C₅Si₃ (P4̄3m) by WC (remark: without LO-TO splitting) => maximum zone-center phonon frequency (no LO-TO splitting) 892 cm^-1
alpha-AlLiO₂ (R3̄m), (0001) biaxial strain, ε = +1% by SevenNet-0 (machine-learned potential) (remark: without LO-TO splitting) => maximum zone-center phonon frequency (no LO-TO splitting) 653 cm^-1
Y2ScAlO6 (P-6m2), +0.5% biaxial strain in the (0001) plane by PBEsol (remark: without LO-TO splitting) => maximum zone-center phonon frequency (no LO-TO splitting) 830 cm^-1
Cu₃O₂Se (P6̄m2) by SevenNet-l3i5 (machine-learned potential) (remark: without LO-TO splitting) => maximum zone-center phonon frequency (no LO-TO splitting) 560 cm^-1
AlGa₂P₃ (P3m1), ε_biax = +2% in the (0001) plane, all other strains zero by PBEsol (remark: without LO-TO splitting) => maximum zone-center phonon frequency (no LO-TO splitting) 425 cm^-1
GaInSe₂ (R3m) by r2SCAN+D3(BJ) (remark: without LO-TO splitting) => maximum zone-center phonon frequency (no LO-TO splitting) 269 cm^-1
stannite Cu2CdSiTe4 (I-42m) by SevenNet-0+D3(BJ) (machine-learned potential) (remark: without LO-TO splitting) => maximum zone-center phonon frequency (no LO-TO splitting) 322 cm^-1
SO3 (R-3c) by PBE (remark: without LO-TO splitting) => maximum zone-center phonon frequency (no LO-TO splitting) 703 cm^-1
rock-salt CNb, (001) biaxial strain, ε = +2.25% by MEAM (force field) (remark: without LO-TO splitting) => maximum zone-center phonon frequency (no LO-TO splitting) 573 cm^-1; vs experiment: unstrained CNb (Fm-3m): zone-centre TO phonon = 17 THz (zone-centre optical mode, TO and LO not distinguished)
GaInO₃ (P6₃/mmc) by PBE (remark: without LO-TO splitting) => maximum zone-center phonon frequency (no LO-TO splitting) 624 cm^-1
Bi₂Ge₂Se₂Te₃ (Cm) by PET-MAD-S 1.6 (machine-learned potential) (remark: without LO-TO splitting) => maximum zone-center phonon frequency (no LO-TO splitting) 195 cm^-1
MgO₄SiZn (I2₁2₁2₁) by SevenNet-l3i5 (machine-learned potential) (remark: without LO-TO splitting) => maximum zone-center phonon frequency (no LO-TO splitting) 902 cm^-1
Hg₂Te₃Zn (C2) by PET-OMat-S (machine-learned potential) (remark: without LO-TO splitting) => maximum zone-center phonon frequency (no LO-TO splitting) 182 cm^-1
CdTe₂Zn (P3m1) by PET-OMat-S (machine-learned potential) (remark: without LO-TO splitting) => maximum zone-center phonon frequency (no LO-TO splitting) 164 cm^-1
BN₂Sb (P3m1) by PBEsol (remark: without LO-TO splitting) => maximum zone-center phonon frequency (no LO-TO splitting) 901 cm^-1
InCu3O2 (R-3m), +3.6% biaxial strain in the (0001) plane, other dimensions held by PW91 (remark: without LO-TO splitting) => maximum zone-center phonon frequency (no LO-TO splitting) 573 cm^-1
MoO₁₂W₃ (P4) by PET-OMat-S (machine-learned potential) (remark: without LO-TO splitting) => maximum zone-center phonon frequency (no LO-TO splitting) 1005 cm^-1
Bi2O2Te (I4/mmm) by CHGNet 0.3.0 (machine-learned potential) (remark: without LO-TO splitting) => maximum zone-center phonon frequency (no LO-TO splitting) 326 cm^-1
Sc2InGaO6 (Cm) by SevenNet-0+D3(BJ) (machine-learned potential) (remark: without LO-TO splitting) => maximum zone-center phonon frequency (no LO-TO splitting) 676 cm^-1
MoN₂W (P3m1) by PBE (remark: without LO-TO splitting) => maximum zone-center phonon frequency (no LO-TO splitting) 711 cm^-1
S₂Se₂SnTi (P3m1) by rVV10 (remark: without LO-TO splitting) => maximum zone-center phonon frequency (no LO-TO splitting) 319 cm^-1
CsCl-type LaZn (Pm-3m), -3% biaxial strain in the (111) plane, other dimensions held by LDA (remark: without LO-TO splitting) => maximum zone-center phonon frequency (no LO-TO splitting) 140 cm^-1
Se₂Te₃Zn₅ (Cm) by SevenNet-0 (machine-learned potential) (remark: without LO-TO splitting) => maximum zone-center phonon frequency (no LO-TO splitting) 188 cm^-1
SSeSn₂ (R3̄m) by PBE (remark: without LO-TO splitting) => maximum zone-center phonon frequency (no LO-TO splitting) 180 cm^-1